When Ir3Dy2Ge5 (space group Ibam, no. 72) is calculated with r2SCAN, the average QTAIM charge of Dy is 1.70 e, the average QTAIM charge of Ir is -1.23 e and the average QTAIM charge of Ge is 0.06 e.

We ran r2SCAN on Sn3Ta13 (space group Amm2, no. 38) and found that its average QTAIM charge of Ta is 0.17 e and its average QTAIM charge of Sn is -0.72 e.